Computed values

We ran r2SCAN with a full core hole on an O atom (neighbours Ga at 1.84 Å (which has 4 O), Ga at 1.84 Å (4 O), Ga at 1.96 Å (5 O)) in amorphous GaZnO_x (Ga/Zn = 1/2) (defect-free, melt-quenched sample 4, broadened by 1 eV, energy scale aligned to the experimental peak of ZnO) (remark: not checked against measurements; a learned potential made the glass) and found that its O K-edge σ<sub>abs</sub> at peak 1 of 3 is 1.21 Mb, its O K-edge XANES peak height (absolute cross section, 2nd of 3 peaks) is 0.72 Mb and its O K-edge XANES peak cross-section (peak 3 of 3) is 0.65 Mb.
We ran r2SCAN with a full core hole on an O atom (neighbours Ga at 1.85 Å (which has 4 O), Zn at 1.91 Å (4 O), Zn at 1.98 Å (4 O), Zn at 2.40 Å (4 O)) in amorphous Ga-Zn oxide (Ga:Zn = 1:5) (defect-free, quenched sample 5, 1 eV broadening, energy scale calibrated to ZnO's measured peak) (remark: not checked against measurements; a learned potential made the glass) and found that its O K-edge σ<sub>abs</sub> at peak 1 of 4 is 1.23 Mb, its O K-edge XANES peak height (absolute cross section, 2nd of 4 peaks) is 0.77 Mb, its O K-edge XANES peak cross-section (peak 3 of 4) is 0.55 Mb and its O K-edge absorption cross section at the 4th of 4 peaks is 0.42 Mb.
We ran LAK with a full core hole on r2SCAN geometries on an O atom (of a hydroxyl; neighbours Zn at 2.09 Å (which has 4 O), In at 2.16 Å (6 O), In at 2.32 Å (5 O); H at 0.995 Å; 1.0 Å from the defect) at interstitial H (charge +1; as a hydroxyl; nearest metals Zn at 2.5 Å, Zn at 2.5 Å, In at 2.7 Å, In at 2.7 Å and In at 2.7 Å) in amorphous InGaZnO_x (In/Ga/Zn molar ratio 1/1/2) (broadened by 1 eV, energy scale aligned to the experimental peak of ZnO) (remark: not checked against measurements; a learned potential made the glass; includes a lasting rearrangement of the glass) and found that its X-ray absorption cross section at the single peak of the oxygen K edge is 1.42 Mb.
We ran LAK with a full core hole on r2SCAN geometries on an O atom (neighbours In at 2.04 Å (which has 6 O), In at 2.09 Å (6 O), In at 2.18 Å (5 O)) in amorphous In-Ga oxide (In:Ga = 2:1) (defect-free, quenched sample 6, rearranged to a lower form, 1 eV broadening, energy scale calibrated to ZnO's measured peak) (remark: not checked against measurements; a learned potential made the glass) and found that its O K-edge σ<sub>abs</sub> at peak 1 of 2 is 1.16 Mb and its O K-edge XANES peak height (absolute cross section, 2nd of 2 peaks) is 0.68 Mb.